Computed values

compound	symmetry	theory	density of states within about 0.4 eV of the Fermi level [states/eV per atom]	spin polarisation near the Fermi level [%]	largest spin moment on one atom [μB]
ScFe	Pm-3m, no. 221	vdW-DF2	1.411	-63.10	0.970